At the HISS level, an O vacancy near the interface of amorphous SiO2 on amorphous InGaZnO4 (model 2) (1.7 Å into the amorphous SiO2 from interface 1, at a site bonded to 2 Si) (remark: one site in one model; a nearby site is lower; a lower state of another sort isn't counted; includes a wider rearrangement of the stack; not converged with the cell's size; the same calculation in HSE06 missed its lab check) shows a U_eff = E(q+1) + E(q−1) − 2E(q) at q = +1 of -0.51 eV.
At the DFT-r2SCAN level, wurtzite-structure ZnO with 8.33% of its cation sites occupied by Mg (fully relaxed Zn44Mg4O48 supercell, one special quasi-random structure) (remark: not checked against measurements) shows a k_t² of 8.6 %.
According to r2SCAN ΔSCF on r2SCAN+rVV10 geometries, a surface Mo atom (bonded to O and 10 Mo, and to O of the adsorbate; 1.0 Å below the adsorbate-free surface's top heavy atom) beside intact adsorbed CO2 on O-covered Mo(110) (0.50 ML, threefold sites, 2×1) (0.89 nm⁻² coverage) has a binding energy of the Mo 3d5/2 photoemission line (zero at the Fermi level, calibrated using one measured line) of 228.31 eV, a Mo 3d5/2 BE shift from the substrate signal of 0.41 eV, a Mo 3d5/2 core-level shift excluding final-state screening, relative to the same line of the substrate of 0.53 eV and a screening component of the substrate-referenced molybdenum 3d5/2 binding-energy shift of -0.12 eV.
At the LAK on r2SCAN geometries level, an O atom (bonded to 2 In and 1 Ga; 3.21 Å from the defect) at interstitial H (charge -1; as a hydroxyl; nearest metals In at 2.6 Å, Ga at 2.6 Å, In at 2.6 Å, Ga at 2.9 Å and Ga at 3.3 Å) in amorphous indium gallium zinc oxide with an atomic ratio of In:Ga:Zn = 1:2:1 (remark: such values missed their lab check; a learned potential made the glass; metals trap two of the electrons, and in HSE06 such forms are almost never as stable as charge +1; includes a lasting rearrangement of the glass) shows an electric quadrupole coupling constant C_Q of the O-17 nucleus of 4.59 MHz.
At the rev-vdW-DF2 level, the reaction cyclo[C(CH3)(SiH)CHCHCHCH]* → cyclo[C(CH3)(Si)CHCHCHCH]* + H* on Si-terminated PtSi(011) (axes b < a < c) (remark: this method missed its lab check) shows an Ea from the adsorbed reactant of 0.45 eV.
According to PBEsol on HSE06 geometries, Si_{N} in w-AlN (charge 0, spin 1/2, about C1 symmetry, nucleus: Al with 3 N at 1.88 to 1.89 Å and 1 Si at 2.25 Å, 2.25 Å from the atom with the most spin) has a ²⁷Al CQ of 1.99 MHz and a Voronoi atomic spin population ρ of 0.005 electrons.
At the rev-vdW-DF2//r2SCAN+rVV10 level, the reaction MoO2(acac)2 → C10H13MoO6* + H* (by C-H scission; MoO2(acac)2 = bis(acetylacetonato)dioxomolybdenum) on bare tungsten(110) (1.48 nm² surface unit cell) (remark: r2SCAN+rVV10 missed its lab check on barriers; other bonds change too) shows a transition-state energy relative to the separated reactants of -5.42 eV and a largest barrier from a minimum on the path itself of 0.27 eV.
At the DFT (LDA) level, ZrO2 in the tetragonal P42/nmc structure with Ca replacing 3.12% of the cations, charge-balanced by vacancies on 1.56% of the O sites (Zr31CaO63 SQS supercell, one configuration, matched to the polar phase's (111) plane at +3% biaxial strain, own lowest-energy orientation) (remark: not checked against measurements; the tetragonal cell is distorted, and is tetragonal only on average) shows an average ion-clamped dielectric constant ε∞ of 5.40.
At the r2SCAN+rVV10 level, atomic S adsorbed on fluorinated monoclinic HfO2(-111), with 18.3 F per nm² (adsorbate density 0.76 nm^-2) (remark: not checked against measurements; the surface is metastable, as it has a lower form; a bond of the surface opens) shows an Ead (negative values indicate attraction to the surface) of -1.10 eV.
According to DFT-r2SCAN, the basal Shockley partial with an angle of 30° between its Burgers vector and line direction in SiC in P6_3mc (4H polytype, Burgers vector 1/3⟨1-100⟩, line along ⟨11-20⟩, glide plane (0001), core structure: shuffle set, without the glide set's core column, dipole array with cores 17 Å apart) (remark: not checked against measurements; the cell has little or no gap, so it may not be converged) has a dislocation core energy per unit length (core radius rc = b), average of the C and Si cores of 1.274 eV/Å and a total energy per unit length of dislocation line, E_core + Eel + ESF, C/Si core average of 1.884 eV/Å.
According to HSE06 on r2SCAN geometries, an In atom (bonded to 6 O; 3.69 Å from the defect) at an O vacancy holding two H (charge +2; as one H on metal and a hydroxyl; the missing O was bonded to 1 In, 1 Ga and 2 Zn; nearest metals In at 2.0 Å, Zn at 2.2 Å, Zn at 2.4 Å, Ga at 2.6 Å and Zn at 3.5 Å) in amorphous indium gallium zinc oxide with an atomic ratio of In:Ga:Zn = 1:1:2 (remark: such values missed their lab check, which had only other elements; a learned potential made the glass; includes a lasting rearrangement of the glass) has a ¹¹⁵In nuclear quadrupole coupling constant (C_Q) of 196 MHz.
At the CCSD(T)//ωB97X-D3(BJ) level, gaseous Ti(NH3) (name: amminetitanium) (remark: not checked against measurements) shows an IP_vert of 5.47 eV and an ionization energy (adiabatic) of 5.46 eV.
At the transition-state theory on r2SCAN+rVV10 level, the reaction O-H* + MoO2Cl2 → O-MoO2Cl* + HCl at a full inhibitor layer of 1,3-dimethylimidazol-2-ylidene (bound by IMe + H* → C5H9N2*; 0.7 per nm²) on amorphous SiO2 with 4.1 OH per nm² (1.45 nm² cell, gas at 10 Pa) (remark: not checked against measurements; one patch of a glass that a learned potential made; the slab has a lower form; with estimated vibrations) shows an Arrhenius activation energy at 400 °C, relative to the adsorbed state of 1.27 eV, a log10(ν / s⁻¹) of the reaction out of the adsorbed state at 400 °C of 13.2, a log10 k_fwd (k_fwd in s⁻¹, adsorbed reactant) at 400 °C of 3.7, a log10 kr (reverse reaction, kr in s⁻¹) at 400 °C of 12.2 and a log10 of the reaction probability per impingement at T = 400 °C of -2.7.
According to transition-state theory on optB88-vdW//r2SCAN+rVV10 (no better than guessing on published processes), the initial uptake of methoxo(methyl)bis(methylcyclopentadienyl)hafnium after the inhibitor pyridine (100 Pa; a full layer wherever it stays) on pristine Cu(111) compared to a-SiO2 with a surface OH density of 4.1 per nm² (precursor partial pressure 10 Pa) (remark: r2SCAN+rVV10 missed its lab check on sticking probabilities; first steps on ideal surfaces, not a film's selectivity; one patch of a glass that a learned potential made; the limits are for a further step that takes 1 s or no time; the reference surface relaxed to a lower form; the slab has a lower form; this approach missed its lab check on selectivity; uptake on Cu(111) may be too low) has a lower limit of log10 r_uptake(Cu(111)) − log10 r_uptake(SiO2) at 150 °C of -10.3, a lower limit of log10 r_uptake(Cu(111)) − log10 r_uptake(SiO2) at 250 °C of -9.7, a lower limit of log10 r_uptake(Cu(111)) − log10 r_uptake(SiO2) at 350 °C of -9.2, an upper limit of log10 of the uptake rate on Cu(111) over that on SiO2 at 150 °C of -2.1, an upper limit of log10 of the uptake rate on Cu(111) over that on SiO2 at 250 °C of -3.1 and an upper limit of log10 of the uptake rate on Cu(111) over that on SiO2 at 350 °C of -3.6.
According to r2SCAN-D4//ωB97X-D3(BJ), the gas-phase dissociative electron attachment e⁻ + ZrCp(NH2) → ZrCp⁻ + NH2 (remark: not checked against measurements) has a thermochemical onset at 0 K of 3.57 eV.
At the r2SCAN on HSE06 geometries level, Vac_{C}-Vac_{C} in diamond (C) (charge +1, spin 1/2, about Cs symmetry, nucleus: C with 3 C at 1.49 to 1.50 Å, 3.07 Å from the atom with the most spin, mean of 2 alike) (remark: may be spin-contaminated) shows a Voronoi atomic spin population ρ of 0.361 electrons.
According to ωB97M-V//ωB97X-D3(BJ), the gas-phase dissociative ionization e⁻ + nPrSH → CH3CH2CH2S + H⁺ + 2 e⁻ (parent molecule: 1-propanethiol) (remark: not checked against measurements) has a thermochemical onset at 0 K of 17.12 eV.
At the PBEsol on r2SCAN+rVV10 geometries level, a shorted capacitor of polar (Pca21) Hf0.5Zr0.5O2 (001) between Ti-ended TiN(111) electrodes (8 cation planes thick, ordered alloy, rock-salt TiN strained to fit the film, abrupt single-domain model, polarization counted from cubic fluorite, with 1/6 O removed for each outermost cation at its top interface) (remark: not checked against measurements) shows a Eup − E_down per unit area of 0.13 J/m2.
According to ωB97M-V/SMD//B3LYP-D4, the aqueous cleavage of the In-O bond of In(OH)2(H2O)-OZn(OH)(H2O)2 (a cluster model of an oxide of In, Ga, Zn or Sn, such as IGZO or ITO) by F⁻ (3 additional explicit water molecules, 1 M etchant, pathway in which the metal first binds the incoming group) (remark: this method missed its lab check; the metal has fewer neighbors than in many solids, so may react far more easily than its film; the metal may hold too few waters; ωB97M-V's barriers on metals are below measured ones; forms with a further bridge, which can be much lower, were left out) has an overall free-energy barrier ΔG‡ (25 °C, largest climb from the reactants or any earlier minimum) of 37.8 kJ mol⁻¹ and a log₁₀(k_TST/s⁻¹) per bond (25 °C, [etchant] = 1 M) of 6.2.
According to DFT-PBEsol, YIrSi in Pnma (r2SCAN-relaxed structure, b < a < c) has a Fermi velocity averaged over the Fermi surface of 3.87 ×10⁵ m/s.
According to ωB97M-V/SMD//B3LYP-D4, the aqueous cleavage of the Si-O bond of Si(OH)3-OAl(OH)2(H2O) (a cluster model of a silicate of Al) by acid hydrolysis with H3O⁺ (3 further explicit waters, etchant at 1 mol/L, associative path) (remark: this method missed its lab check; in ωB97M-V/SMD it lies below a neighboring minimum, so is no barrier from that side; includes the metal's uptake of water; the metal may hold too few waters; forms with a further bridge, which can be much lower, were left out) has a Gibbs free energy of the first transition state (Si-O bond formation and 2 H transfers) relative to the separated reactants at 25 °C of 44.8 kJ mol⁻¹.
According to ωB97M-V//ωB97X-D3(BJ), gaseous OsH⁺ (cation of: osmium monohydride) has a lowest-energy spin multiplicity of 5.
At the DFT-HSE06 level, a vacancy of O next to interstitial H in beta-Ga2O3 in C2/m (on the O site with 3 Ga neighbours at a mean 1.91 Å, net spin 0 μB at charge +3 and 1 μB at charge +2, in a metastable form at charge +3) (remark: it has rearranged away from the named sites; one charge is never the lowest (negative U); the pair isn't bound at some charges; one vibration describes it poorly; the host also self-traps holes; from an extrapolated curve; such barriers missed their lab check, and real ones can be far lower) shows an Eb (Marcus), hole capture, q = +2 of 0.02 eV.
According to DFT-HSE06, an O vacancy with added H near the interface of orthorhombic Hf0.5Zr0.5O2(100) on amorphous SiO2 (0.7 Å into the orthorhombic Hf0.5Zr0.5O2 from interface 1) (remark: one site in one model) has a total spin magnetisation in charge state +1 of 0.00 μB, a nearest-neighbor distance of the H atom, to Zr, charge state +1 of 2.003 Å and a Q(H) from IAO analysis, charge state +1 of -0.33 e.